First-principles data

LDA run on tetragonal Rb2SrSnTe4 (I-42m, #121) finished: calculated electronic band gap = 1.14 eV
PBEsol run on hexagonal CoIn8 (10-10) (P-62m, #189), 6.7 Å film finished: calculated electronic band gap = 0.00 eV